DFT results

1. ScPd2Zn2 (C2/m, No. 12), (001) surface, top layer Zn, then Pd: r2SCAN outward displacement of the outermost Zn atoms relative to the slab centre -0.02 Å